Calculated properties

Compound  Symmetry  System  Theory  Remark  Result
a-Hf₀.₁₈₁₈Si₀.₁₈₁₈N₀.₁₈₁₈O₀.₄₅₄₅  -  Se dopant on an O site (Se_O)  hybrid DFT (HSE06)  this method failed its lab check in oxides; a learned potential made the glass; the carrier often lies away from the defect  standard deviation of the (0/-1) charge transition level above the VBM across sites 0.37 eV
double perovskite Sr₂CaWO₆  P2₁/c, no. 14  vacant O site (Va_O), site 4e at 0.27 0.73 0.45  hybrid DFT (HSE06)  further charges may be stable  (+/0) level's depth below the conduction band minimum 0.50 eV
TlRaIO₆  P312, no. 149  -  DFT (r2SCAN)  -  1D u_rms(Tl) at 298 K 0.100 angstrom; 1D u_rms(Ra) at 298 K 0.104 angstrom; 1D u_rms(I) at 298 K 0.087 angstrom; 1D u_rms(O) at 298 K 0.125 angstrom
magnesium silicon arsenide (001) on magnesium germanium arsenide (001), coincidence cell 2  -  -  r2SCAN+rVV10  not checked against measurements  conduction band offset ΔE_c (positive if lower in the substrate) 0.06 eV
Cr₂Pt₉Au  P4/mmm, no. 123  -  DFT (r2SCAN)  -  zz component of the Au electric-field-gradient tensor in its principal axis system 4.56 ×10²¹ V/m²; gold electric field gradient (EFG) asymmetry parameter 0.00
Bi₄In₂S₉  P-3c1, no. 165  S self-interstitial (Sᵢ)  hybrid DFT (HSE06)  further charges may be stable  (0/2-) level relative to the valence band maximum 0.83 eV; (0/2-) level's depth below the conduction band minimum 0.43 eV
Cu₆CrO₈  Fm-3m, no. 225  -  DFT (r2SCAN)  -  Weiss constant θ -150 K
Nb₃Ru₂Au  P4/mmm, no. 123  197Au Mössbauer parameters  DFT (r2SCAN)  -  gold quadrupole splitting Δ -1.14 mm/s; zz component of the Au electric-field-gradient tensor in its principal axis system -10.7 ×10²¹ V/m²; gold electric field gradient (EFG) asymmetry parameter 0.00
Ti₃Nb₃Au  P-1, no. 2  197Au Mössbauer parameters  DFT (r2SCAN)  -  gold quadrupole splitting Δ 1.18 mm/s; zz component of the Au electric-field-gradient tensor in its principal axis system 11.0 ×10²¹ V/m²; gold electric field gradient (EFG) asymmetry parameter 0.27
ordered Zr₀.₅Ti₀.₅I₃  C2/m, no. 12  -  r2SCAN+SOC  -  Ti orbital moment for magnetization along [104] -0.010 μ_B
MgSi₀.₇₅Ge₀.₂₅As₂  I-42d, no. 122  randomly mixed alloy  hybrid DFT (HSE06)  -  calculated bowing parameter b of the energy gap 0.01 eV
Zr3NiIr2GaAl2  Amm2  193Ir Mössbauer spectrum  DFT (r2SCAN)  -  iridium quadrupole splitting Δ 6.65 mm/s; zz component of the Ir electric-field-gradient tensor in its principal axis system 43.0 ×10²¹ V/m²; iridium electric field gradient (EFG) asymmetry parameter 0.15
diamond-cubic silicon  Fd-3m, no. 227  Cl interstitial migration, singly positive  DFT (r2SCAN)  only the highest hops were relaxed with spin polarisation  E_m (along [0 1 0] and possibly other directions) 1.87 eV
A15 Ti3Ir  Pm-3n  Ti 2p core level, reference: titanium, in space group 194  DFT (r2SCAN)  -  core-level shift (CLS) -0.25 eV; core-hole screening contribution to the binding energy shift 0.26 eV
gallium nitride–a-Al₀.₉In₀.₁O₁.₅ interface  -  -  DFT (r2SCAN)  a learned potential made the glass  ρ (insulator) 3.368 g/cc; insulator's high-frequency relative permittivity ε_∞ 2.809
Ba₂MgAu₃As₄  P-4m2, no. 115  -  DFT (r2SCAN)  -  magnesium electric field gradient (EFG) asymmetry parameter 0.00